First-principles data

| formula | functional | remark | result |
|---|---|---|---|
| F-43m BeSe(110) on Fm-3m PbSe(110), fit 2 | r2SCAN+rVV10 with HSE06 band edges | - | valence band lineup (BeSe measured from PbSe) -1.40 eV; conduction band lineup (BeSe measured from PbSe) 1.63 eV |
| cubic Pd₃Sn(100)/tetragonal Zr₂Ni(211) | r2SCAN+rVV10 | - | ideal work of separation (W_sep) 4.51 J m-2; shortest interfacial contact distance 2.53 Å; work function of Pd₃Sn minus that of Zr₂Ni 1.30 eV |
| cubic LaB₆(111)/monoclinic Ni₃Sn₄(100) | r2SCAN+rVV10 | - | shortest interfacial contact distance 1.95 Å |
| Ir(001) deposited on HfO₂(101) (tetragonal zirconia structure) | r2SCAN+rVV10 with HSE06 band edges | - | electron injection barrier 3.13 eV |
| body-centered tetragonal In(101)/orthorhombic LaScO₃(001) | r2SCAN+rVV10 | - | shortest interfacial contact distance 2.24 Å; interfacial dipole energy 0.946 eV |
| CH on Bi2Se3 | r2SCAN+rVV10 with HSE06 band edges | unreliable, as it has next to no gap; this method failed a lab check: barrier for holes | valence band lineup (Bi₂Se₃ measured from CH) -0.704 eV |
| Ta3In on amorphous ZrO2 | DFT (r2SCAN) | a learned potential made the glass | work function Φ of the detached electrode 4.05 eV; work of adhesion W_ad for rigid separation 1.62 J m-2 |
| P6/mmm YSi2(10-11) on P42/mbc SeO2(100) | r2SCAN+rVV10 | - | shortest interfacial contact distance 2.18 Å; interfacial dipole energy -1.92 eV |
| tetragonal AlInAs₂(100) [zincblende (110)]/tetragonal MgF₂(110) | r2SCAN+rVV10 | - | ideal work of separation (W_sep) 0.451 J m-2; shortest interfacial contact distance 1.87 Å; interfacial dipole energy 0.413 eV |
| cubic SrO(100)/hexagonal CdSe(112̄0) junction | r2SCAN+rVV10 with HSE06 band edges | - | valence band lineup (SrO measured from CdSe) -0.433 eV; conduction band lineup (SrO measured from CdSe) 2.88 eV |
| tetragonal Si₃Ge(112) [diamond structure (110)]/cubic CdSe(110) | r2SCAN+rVV10 | - | ideal work of separation (W_sep) 1.21 J m-2; shortest interfacial contact distance 2.32 Å; interfacial dipole energy 0.749 eV |
| 2D heterostructure WTeS/WTeSe | r2SCAN+rVV10 with HSE06 band edges | this method failed a lab check: barrier for holes | valence band lineup (WTeSe measured from WTeS) 0.601 eV |